Calculated properties

With r²SCAN+D3(BJ), we obtain for AlSbSiS (space group P3m1) a calculated E_gap of 1.03 eV.